With r2SCAN on r2SCAN+rVV10 geometries, we obtain for an m-Hf₀.₅Zr₀.₅O₂ (001) slab in vacuum (P21/c, 6 cation layers) (Hf/Zr alternating planes, 2×1 cell, bare surfaces, 2 In_Hf and 1 V_O per 53 Å² cell, dopants in the subsurface cation layer of the face whose vacuum level was lower before doping) (remark: not checked against measurements; includes a lasting rearrangement of the host) a solution energy per indium atom from bixbyite In₂O₃, releasing monoclinic HfO₂ of 0.697 eV per In and a doping-induced change in the vacuum-level step (face with the higher undoped vacuum level minus face with the lower) of -0.36 eV.